Computed values

r²SCAN gives the CrRu3(0001) surface (P6_3/mmc, hexagonal) (10.6 Å film) (remark: doubtful) a mean nearest-neighbor separation of 2.587 angstrom, a vertical distance between the film's topmost and bottommost nuclei of 8.628 angstrom and a min. internuclear distance of 2.534 angstrom. PBEsol predicts that a Pb atom occupying a Ru lattice site (Pb_Ru) in RuSn2 (I4/mcm, tetragonal) (1 in 8) has an energy of substitution of 1.69 eV. optPBE-vdW gives the (101) surface of NbSn2 (I4/mcm) (10.8 Å film) a N(E) within ~0.2 eV of E_F of 0.691 states/eV per atom. r²SCAN gives AuAg2Sn4 (C2/m, monoclinic) a mean atomic volume of 23.5 Å³/atom. HSE12s predicts that a neutral Al-site vacancy (V_Al) (site 2 of 2) in Ba2Al3 (P-1, triclinic) (30-atom cell) has a N(E) within ~0.4 eV of E_F of 0.522 states/eV per atom. PET-OMAD-S (machine-learned potential) gives Hg6S5Se (Cm, monoclinic) a mean atomic volume of 25.9 Å³/atom. r²SCAN gives the MnPdP(100) surface (P4/nmm, tetragonal) (7.3 Å film) a vacuum work function of 4.46 eV. LDA gives Mg2NiAg (Fm-3m, cubic) a N(E) within ~0.4 eV of E_F of 0.401 states/eV per atom.